Calculated properties

crystal & symmetry & case & functional & result \\
\hline
Ir6MoMn & P-6m2, hexagonal & magnetic ordering: UUD & r²SCAN & largest spin moment on one atom 3.670 μB \\
La4RuZn3 & Pmm2 & - & GGA-PBEsol & volume 25 Å³ per atom \\
PdTl2Br4Cl2 & I4/mmm & - & PBEsol+DMFT & largest lasting moment of a d shell in the paramagnet 0.000 μB; largest instantaneous moment of a d shell 1.023 μB \\
TiCs2F2Br4 & C2/m, monoclinic & - & r²SCAN & computed smallest direct gap 1.901 eV \\
C6H2F4O2 & P21/c, monoclinic & at 2 GPa & HSE06+D3 & lattice constant a 6.376 Å; lattice constant b 4.534 Å; lattice constant c 9.795 Å; density 2.239 g/cm³; mean distance to the nearest neighbour 1.239 Å; shortest distance from C to its first shell of neighbours 1.338 Å \\
Ir4Nb3HfCa2 & C222, orthorhombic & at 6 GPa & LAK & density of states within about 0.2 eV of the Fermi level 0.333 states/eV per atom \\
CO2-III & - & - & r²SCAN+D3(BJ) & hole mass (harmonic mean over directions) 2.818 m_e \\
Sr3TeS6 & C2/m & - & SevenNet-0 (machine-learned potential) & formation energy -1.1 eV per atom \\